Relaxed structures from a DFT study of Pt on Ge's site at the 30° Shockley partial in Ge (Fd-3m)

They can include metastable forms and reference structures, such as a clean host or a free molecule. Learned potentials proposed many of the starting structures, and made any amorphous part.

The defect in the dipole's cell (Ge575Pt), relaxed in r2SCAN:
576
Lattice="21.4749 -19.7064 0.976 20.3655 19.7064 -0.8394 0 0 16.0607" pbc="T T T"
Ge 12.512 9.426 -0.327
Ge 28.773 10.249 -0.293
Ge 17.226 6.145 -0.158
Ge 26.5 6.951 -0.202
Ge 26.476 9.404 -0.207
Ge 14.852 10.237 -0.21
Ge 14.876 12.707 -0.186
Ge 17.282 3.686 -0.089
Ge 24.252 3.678 -0.083
Ge 24.193 6.133 -0.139
Ge 19.548 6.957 -0.133
Ge 19.526 9.416 -0.148
Ge 21.846 10.232 -0.149
Ge 21.852 12.691 -0.118
Ge 17.216 13.518 -0.123
Ge 24.168 13.511 -0.148
Ge 24.204 15.969 -0.08
Ge 21.948 2.857 -0.049
Ge 17.276 15.98 -0.047
Ge 19.616 16.807 -0.025
Ge 19.756 -0.418 0.093
Ge 15.201 0.405 0.079
Ge 22.058 0.401 0.07
Ge 19.891 -2.874 0.2
Ge 12.936 -0.43 0.157
Ge 12.971 -2.901 0.288
Ge 26.868 -2.888 0.295
Ge 29.327 -6.956 0.448
Ge 10.748 -6.303 0.455
Ge 10.741 -3.896 0.458
Ge 31.665 -3.615 0.52
Ge 8.411 -7.025 0.577
Ge 31.661 -6.107 0.562
Ge 6.14 -2.896 0.698
Ge 34.031 -2.845 0.894
Ge 6.201 -0.41 0.874
Ge 3.945 0.428 0.971
Ge 41.277 -0.425 1.099
Ge 38.987 0.416 1.154
Ge 4.229 2.886 1.2
Ge 34.24 -0.391 1.33
Ge 6.599 3.687 1.284
Ge 6.646 6.154 1.373
Ge 34.552 3.761 1.477
Ge 34.58 6.2 1.525
Ge 8.995 6.937 1.589
Ge 29.96 6.991 1.644
Ge 32.249 2.979 1.682
Ge 29.944 9.436 1.678
Ge 11.347 10.262 1.658
Ge 9.599 -0.653 1.796
Ge 11.435 2.81 1.758
Ge 27.73 3.645 1.813
Ge 13.755 3.671 1.839
Ge 13.712 6.138 1.755
Ge 27.678 6.116 1.777
Ge 16.042 6.958 1.833
Ge 16.029 9.422 1.812
Ge 25.315 10.223 1.809
Ge 25.313 12.675 1.838
Ge 18.46 2.861 1.944
Ge 25.423 2.853 1.925
Ge 20.773 3.678 1.945
Ge 20.715 6.135 1.884
Ge 23.028 6.952 1.867
Ge 23.003 9.407 1.855
Ge 18.358 10.236 1.856
Ge 18.373 12.698 1.886
Ge 20.7 13.517 1.9
Ge 30.058 -0.424 2.039
Ge 20.751 15.976 1.974
Ge 23.073 16.806 1.952
Ge 16.29 -0.419 2.139
Ge 23.235 -0.427 2.084
Ge 11.75 0.382 2.138
Ge 18.591 0.407 2.098
Ge 25.525 0.4 2.063
Ge 18.756 -16.819 2.18
Ge 21.08 -15.988 2.164
Ge 21.134 -13.53 2.243
Ge 21.064 -3.696 2.221
Ge 16.423 -2.877 2.231
Ge 23.375 -2.88 2.231
Ge 16.521 -12.691 2.297
Ge 23.461 -12.712 2.264
Ge 23.477 -10.25 2.3
Ge 16.522 -10.241 2.327
Ge 18.834 -9.423 2.292
Ge 18.81 -6.968 2.283
Ge 25.795 -6.975 2.337
Ge 14.172 -6.168 2.345
Ge 21.123 -6.151 2.276
Ge 14.13 -3.712 2.293
Ge 28.083 -3.689 2.344
Ge 32.211 0.626 2.343
Ge 11.895 -9.468 2.445
Ge 25.807 -9.437 2.354
Ge 28.123 -6.153 2.426
Ge 9.581 -3.011 2.432
Ge 30.492 -10.283 2.525
Ge 11.881 -7.026 2.473
Ge 30.409 -2.838 2.452
Ge 32.844 -6.96 2.598
Ge 7.254 -6.218 2.603
Ge 7.276 -3.778 2.651
Ge 35.191 -6.168 2.791
Ge 7.575 0.374 2.801
Ge 35.24 -3.7 2.876
Ge 37.606 -2.898 2.948
Ge 2.826 -0.427 2.969
Ge 0.542 0.416 3.026
Ge 37.883 -0.438 3.16
Ge 35.624 0.399 3.249
Ge 7.799 2.823 3.273
Ge 35.694 2.883 3.429
Ge 10.175 6.079 3.633
Ge 33.427 7.009 3.551
Ge 10.171 3.582 3.691
Ge 31.096 3.876 3.657
Ge 31.091 6.284 3.669
Ge 12.511 6.936 3.736
Ge 12.515 9.421 3.696
Ge 28.789 10.234 3.715
Ge 28.868 2.878 3.845
Ge 26.512 6.949 3.796
Ge 26.483 9.406 3.797
Ge 14.852 10.238 3.809
Ge 14.874 12.71 3.837
Ge 14.951 2.857 3.892
Ge 17.275 3.679 3.931
Ge 24.257 3.68 3.929
Ge 17.219 6.139 3.86
Ge 24.202 6.135 3.871
Ge 19.543 6.955 3.884
Ge 19.524 9.415 3.867
Ge 21.845 10.233 3.867
Ge 21.857 12.693 3.895
Ge 17.213 13.517 3.899
Ge 24.176 13.514 3.863
Ge 24.223 15.974 3.93
Ge 28.899 0.41 4.014
Ge 21.953 2.858 3.962
Ge 17.268 15.978 3.981
Ge 19.605 16.807 3.998
Ge 19.787 -0.417 4.102
Ge 26.636 -0.421 4.107
Ge 15.081 0.403 4.131
Ge 22.08 0.404 4.084
Ge 22.215 -16.818 4.164
Ge 17.63 -15.981 4.213
Ge 24.556 -15.989 4.192
Ge 17.594 -3.696 4.24
Ge 19.896 -2.872 4.217
Ge 12.771 -0.454 4.237
Ge 17.668 -13.524 4.284
Ge 24.617 -13.528 4.275
Ge 19.984 -12.703 4.261
Ge 26.957 -12.717 4.347
Ge 19.992 -10.245 4.296
Ge 15.366 -9.423 4.344
Ge 22.312 -9.428 4.304
Ge 15.345 -6.973 4.341
Ge 22.291 -6.971 4.294
Ge 17.65 -6.15 4.291
Ge 24.613 -6.158 4.327
Ge 24.558 -3.7 4.263
Ge 12.973 -2.903 4.31
Ge 26.873 -2.87 4.308
Ge 13.067 -10.266 4.422
Ge 26.984 -10.247 4.375
Ge 29.324 -9.435 4.502
Ge 29.333 -6.952 4.458
Ge 10.701 -6.175 4.478
Ge 10.684 -3.711 4.489
Ge 31.687 -3.612 4.514
Ge 8.407 -7.023 4.59
Ge 31.673 -6.103 4.564
Ge 6.183 -2.926 4.704
Ge 6.395 -0.458 4.822
Ge 34.076 -2.859 4.882
Ge 4.091 0.406 4.938
Ge 32.305 0.636 4.911
Ge 34.446 -0.421 5.234
Ge 41.23 -0.427 5.159
Ge 38.948 0.416 5.225
Ge 4.252 2.876 5.204
Ge 6.614 3.678 5.279
Ge 6.655 6.149 5.378
Ge 34.585 3.779 5.456
Ge 34.592 6.215 5.533
Ge 32.29 2.993 5.567
Ge 9.001 6.939 5.599
Ge 29.95 7.027 5.71
Ge 29.942 9.461 5.72
Ge 11.344 10.272 5.673
Ge 11.404 2.793 5.789
Ge 27.702 3.71 5.843
Ge 13.7 6.129 5.779
Ge 27.661 6.161 5.809
Ge 16.026 9.417 5.828
Ge 25.315 10.22 5.818
Ge 30.269 -0.368 5.923
Ge 25.414 2.866 5.948
Ge 13.737 3.655 5.862
Ge 20.719 6.136 5.897
Ge 16.034 6.951 5.851
Ge 23.033 6.951 5.88
Ge 23.003 9.406 5.868
Ge 18.358 10.231 5.873
Ge 18.377 12.694 5.902
Ge 25.309 12.67 5.855
Ge 20.704 13.515 5.914
Ge 18.468 2.863 5.958
Ge 20.78 3.68 5.96
Ge 20.759 15.975 5.984
Ge 23.085 16.806 5.961
Ge 16.331 -0.419 6.112
Ge 23.222 -0.421 6.123
Ge 18.623 0.41 6.093
Ge 25.506 0.411 6.102
Ge 18.753 -16.816 6.204
Ge 21.078 -15.983 6.187
Ge 21.068 -3.691 6.238
Ge 16.429 -2.875 6.24
Ge 23.379 -2.874 6.249
Ge 21.133 -13.524 6.262
Ge 16.531 -12.681 6.306
Ge 23.46 -12.702 6.283
Ge 16.528 -10.232 6.342
Ge 23.481 -10.24 6.316
Ge 18.838 -9.417 6.309
Ge 18.813 -6.963 6.303
Ge 25.807 -6.959 6.35
Ge 21.125 -6.147 6.295
Ge 14.137 -3.712 6.315
Ge 11.576 0.357 6.261
Ge 11.898 -9.461 6.433
Ge 25.812 -9.425 6.37
Ge 11.888 -7.024 6.437
Ge 14.18 -6.166 6.353
Ge 28.14 -6.132 6.433
Ge 28.104 -3.66 6.352
Ge 30.438 -2.799 6.429
Ge 30.493 -10.281 6.538
Ge 32.837 -6.949 6.616
Ge 7.248 -6.225 6.624
Ge 9.549 -3 6.58
Ge 7.254 -3.788 6.699
Ge 35.183 -6.16 6.813
Ge 35.226 -3.691 6.907
Ge 2.892 -0.425 6.933
Ge 7.39 0.413 6.926
Ge 37.586 -2.887 6.972
Ge 0.605 0.416 7.004
Ge 37.759 -0.417 7.216
Ge 9.528 -0.647 7.257
Ge 35.469 0.452 7.315
Ge 7.763 2.847 7.308
Ge 35.659 2.92 7.45
Ge 31.152 3.732 7.639
Ge 33.434 7.02 7.563
Ge 10.153 3.592 7.714
Ge 10.166 6.087 7.652
Ge 31.136 6.186 7.667
Ge 12.509 9.435 7.713
Ge 28.773 10.256 7.736
Ge 28.871 2.905 7.84
Ge 12.502 6.946 7.756
Ge 26.494 6.973 7.821
Ge 26.472 9.419 7.819
Ge 14.852 10.239 7.823
Ge 14.874 12.709 7.849
Ge 29.065 0.459 7.916
Ge 14.967 2.855 7.904
Ge 17.283 3.687 7.944
Ge 17.227 6.145 7.874
Ge 24.194 6.138 7.893
Ge 19.55 6.958 7.899
Ge 19.527 9.416 7.883
Ge 21.848 10.232 7.883
Ge 21.853 12.691 7.914
Ge 17.216 13.518 7.91
Ge 24.17 13.507 7.882
Ge 21.95 2.859 7.984
Ge 24.252 3.683 7.952
Ge 17.275 15.98 7.988
Ge 24.204 15.966 7.951
Ge 19.616 16.808 8.008
Ge 19.767 -0.415 8.138
Ge 26.769 -0.404 8.072
Ge 15.2 0.406 8.114
Ge 22.073 0.405 8.123
Ge 22.233 -16.818 8.172
Ge 17.616 -15.979 8.232
Ge 24.571 -15.989 8.197
Ge 19.898 -2.869 8.235
Ge 12.935 -0.428 8.19
Ge 17.664 -13.52 8.301
Ge 24.625 -13.527 8.284
Ge 19.982 -12.7 8.278
Ge 19.997 -10.241 8.312
Ge 22.317 -9.421 8.32
Ge 22.303 -6.962 8.308
Ge 17.645 -6.145 8.309
Ge 24.626 -6.144 8.341
Ge 17.592 -3.689 8.258
Ge 24.577 -3.684 8.275
Ge 12.971 -2.9 8.319
Ge 26.9 -2.857 8.322
Ge 26.965 -12.721 8.356
Ge 13.054 -10.24 8.437
Ge 26.988 -10.248 8.388
Ge 15.364 -9.423 8.361
Ge 15.338 -6.972 8.359
Ge 29.324 -9.428 8.515
Ge 29.329 -6.942 8.475
Ge 10.748 -6.301 8.485
Ge 10.741 -3.894 8.488
Ge 31.664 -3.581 8.528
Ge 8.411 -7.02 8.607
Ge 31.661 -6.078 8.579
Ge 6.141 -2.897 8.729
Ge 34.042 -2.83 8.906
Ge 6.2 -0.411 8.906
Ge 3.943 0.428 9.004
Ge 41.284 -0.426 9.14
Ge 38.996 0.417 9.198
Ge 4.23 2.887 9.232
Ge 34.292 -0.378 9.314
Ge 6.6 3.689 9.315
Ge 6.647 6.157 9.404
Ge 34.569 3.784 9.497
Ge 34.592 6.22 9.551
Ge 8.996 6.944 9.619
Ge 32.257 3.043 9.683
Ge 29.963 7.02 9.682
Ge 29.947 9.457 9.713
Ge 11.338 10.292 9.693
Ge 9.598 -0.653 9.825
Ge 11.435 2.811 9.789
Ge 27.712 3.729 9.846
Ge 13.712 6.14 9.786
Ge 27.669 6.175 9.814
Ge 16.028 9.425 9.844
Ge 25.317 10.223 9.844
Ge 13.755 3.673 9.87
Ge 20.717 6.136 9.916
Ge 16.042 6.96 9.865
Ge 23.03 6.953 9.902
Ge 23.005 9.408 9.887
Ge 18.358 10.237 9.888
Ge 18.372 12.7 9.92
Ge 25.315 12.674 9.871
Ge 20.7 13.516 9.932
Ge 30.108 -0.356 9.988
Ge 18.464 2.862 9.976
Ge 25.434 2.867 9.96
Ge 20.777 3.679 9.98
Ge 20.749 15.976 10.007
Ge 23.073 16.804 9.984
Ge 23.304 -0.411 10.126
Ge 18.593 0.409 10.134
Ge 25.626 0.416 10.1
Ge 18.763 -16.816 10.21
Ge 21.086 -15.986 10.195
Ge 16.291 -0.418 10.172
Ge 11.747 0.383 10.169
Ge 32.269 0.68 10.221
Ge 21.138 -13.526 10.274
Ge 16.532 -12.678 10.325
Ge 23.465 -12.705 10.295
Ge 23.483 -10.242 10.331
Ge 18.842 -9.412 10.322
Ge 18.821 -6.958 10.313
Ge 21.135 -6.14 10.307
Ge 14.131 -3.708 10.324
Ge 21.083 -3.682 10.252
Ge 16.424 -2.874 10.262
Ge 23.4 -2.866 10.266
Ge 16.531 -10.229 10.357
Ge 25.813 -9.426 10.383
Ge 25.806 -6.96 10.367
Ge 14.175 -6.163 10.376
Ge 28.103 -3.662 10.377
Ge 11.9 -9.456 10.477
Ge 11.884 -7.018 10.505
Ge 28.134 -6.131 10.454
Ge 9.581 -3.011 10.463
Ge 30.416 -2.777 10.461
Ge 30.491 -10.273 10.554
Ge 32.826 -6.915 10.637
Ge 7.256 -6.219 10.636
Ge 7.276 -3.78 10.682
Ge 35.183 -6.155 10.821
Ge 7.574 0.375 10.831
Ge 35.224 -3.689 10.906
Ge 37.597 -2.895 10.979
Ge 2.827 -0.428 11.005
Ge 0.542 0.416 11.065
Ge 37.87 -0.437 11.201
Ge 35.602 0.4 11.286
Ge 7.799 2.824 11.304
Ge 35.692 2.884 11.45
Ge 33.44 7.022 11.581
Ge 10.171 3.584 11.721
Ge 31.117 3.904 11.685
Ge 10.175 6.083 11.662
Ge 31.107 6.306 11.7
Ge 12.511 9.431 11.721
Ge 28.878 2.951 11.845
Ge 12.509 6.943 11.765
Ge 26.513 6.957 11.846
Ge 26.483 9.41 11.841
Ge 14.85 10.245 11.838
Ge 28.791 10.234 11.754
Ge 14.952 2.856 11.921
Ge 17.22 6.14 11.89
Ge 24.205 6.135 11.905
Ge 19.543 6.955 11.915
Ge 19.525 9.415 11.897
Ge 21.847 10.233 11.898
Ge 14.866 12.719 11.867
Ge 21.859 12.693 11.926
Ge 17.208 13.52 11.931
Ge 24.178 13.512 11.896
Ge 29.073 0.507 12.031
Ge 21.96 2.86 11.996
Ge 17.275 3.679 11.961
Ge 24.264 3.68 11.966
Ge 17.259 15.982 12.013
Ge 24.224 15.972 11.962
Ge 19.598 16.807 12.029
Ge 19.805 -0.414 12.129
Ge 22.107 0.406 12.11
Ge 22.216 -16.818 12.197
Ge 17.63 -15.981 12.239
Ge 24.557 -15.987 12.224
Ge 19.902 -2.869 12.245
Ge 26.783 -0.391 12.176
Ge 15.076 0.402 12.16
Ge 17.67 -13.523 12.314
Ge 24.618 -13.525 12.306
Ge 19.986 -12.699 12.291
Ge 19.997 -10.239 12.326
Ge 22.318 -9.42 12.335
Ge 22.303 -6.959 12.324
Ge 17.655 -6.146 12.321
Ge 17.599 -3.692 12.269
Ge 24.589 -3.678 12.297
Ge 12.972 -2.902 12.341
Ge 12.768 -0.454 12.266
Ge 26.959 -12.712 12.377
Ge 26.986 -10.241 12.406
Ge 15.372 -9.417 12.375
Ge 15.349 -6.968 12.371
Ge 24.628 -6.141 12.359
Ge 26.916 -2.848 12.359
Ge 13.075 -10.256 12.453
Ge 29.324 -9.426 12.533
Ge 29.333 -6.938 12.492
Ge 10.701 -6.174 12.511
Ge 10.684 -3.71 12.521
Ge 8.408 -7.023 12.626
Ge 31.65 -6.039 12.611
Ge 31.644 -3.504 12.588
Ge 6.183 -2.927 12.735
Ge 32.191 0.581 12.745
Ge 34.062 -2.846 12.917
Ge 6.397 -0.459 12.853
Ge 4.094 0.406 12.969
Ge 41.216 -0.426 13.195
Ge 4.252 2.876 13.235
Ge 34.369 -0.41 13.256
Ge 38.927 0.416 13.266
Ge 6.614 3.678 13.309
Ge 6.655 6.15 13.408
Ge 34.569 3.754 13.475
Ge 32.282 2.919 13.571
Ge 34.584 6.196 13.562
Ge 9.001 6.939 13.628
Ge 11.341 10.278 13.699
Ge 11.404 2.793 13.818
Ge 13.701 6.127 13.804
Ge 29.959 7.008 13.751
Ge 29.946 9.447 13.757
Ge 13.737 3.654 13.889
Ge 27.726 3.678 13.891
Ge 20.719 6.136 13.928
Ge 27.672 6.139 13.851
Ge 16.034 6.952 13.879
Ge 23.032 6.951 13.911
Ge 16.025 9.418 13.855
Ge 23.003 9.405 13.9
Ge 18.357 10.232 13.901
Ge 25.315 10.219 13.858
Ge 18.376 12.694 13.93
Ge 25.309 12.669 13.891
Ge 20.704 13.515 13.942
Pt 30.294 -0.322 13.958
Ge 18.468 2.863 13.986
Ge 25.427 2.858 13.982
Ge 20.779 3.679 13.989
Ge 20.757 15.975 14.013
Ge 23.083 16.806 13.99
Ge 16.329 -0.42 14.136
Ge 23.249 -0.421 14.146
Ge 18.621 0.408 14.112
Ge 25.549 0.403 14.135
Ge 18.745 -16.817 14.236
Ge 21.072 -15.984 14.218
Ge 21.131 -13.524 14.293
Ge 16.524 -12.692 14.336
Ge 23.459 -12.701 14.313
Ge 23.483 -10.238 14.346
Ge 18.836 -9.421 14.339
Ge 18.811 -6.966 14.332
Ge 21.125 -6.149 14.324
Ge 14.136 -3.714 14.345
Ge 21.07 -3.692 14.266
Ge 16.428 -2.877 14.268
Ge 23.382 -2.876 14.277
Ge 11.575 0.357 14.291
Ge 16.524 -10.24 14.372
Ge 25.815 -9.421 14.401
Ge 25.812 -6.953 14.384
Ge 14.18 -6.168 14.383
Ge 28.138 -3.646 14.403
Ge 11.898 -9.466 14.465
Ge 11.887 -7.028 14.469
Ge 28.146 -6.125 14.473
Ge 30.492 -10.279 14.567
Ge 32.827 -6.936 14.64
Ge 9.549 -2.999 14.611
Ge 30.437 -2.664 14.574
Ge 7.248 -6.225 14.657
Ge 7.254 -3.788 14.731
Ge 35.174 -6.154 14.846
Ge 35.212 -3.684 14.94
Ge 37.573 -2.887 15.005
Ge 2.893 -0.425 14.961
Ge 0.605 0.416 15.032
Ge 7.392 0.413 14.955
Ge 37.706 -0.414 15.248
Ge 9.529 -0.647 15.289
Ge 7.763 2.846 15.338
Ge 35.389 0.451 15.355
Ge 35.64 2.913 15.483
Ge 33.424 6.993 15.594
Ge 10.153 3.59 15.743
Ge 31.152 3.644 15.667
Ge 10.166 6.086 15.681
Ge 31.136 6.122 15.7
Ge 12.504 6.941 15.78
Ge 28.892 2.758 15.855
Ge 14.966 2.855 15.933
Ge 29.054 0.251 15.952
Ge 22.229 -16.818 16.203
Ge 24.568 -15.99 16.227
Ge 26.719 -0.44 16.152
Ge 17.602 -15.987 16.264
Ge 17.656 -13.528 16.332
Ge 24.623 -13.529 16.313
Ge 19.975 -12.708 16.309
Ge 19.99 -10.249 16.342
Ge 22.291 -6.975 16.339
Ge 17.639 -6.152 16.338
Ge 17.587 -3.694 16.285
Ge 24.554 -3.709 16.307
Ge 26.963 -12.725 16.386
Ge 26.985 -10.253 16.419
Ge 15.357 -9.436 16.39
Ge 22.309 -9.432 16.351
Ge 15.332 -6.982 16.388
Ge 24.612 -6.163 16.373
Ge 13.047 -10.261 16.468
Ge 29.322 -9.439 16.548
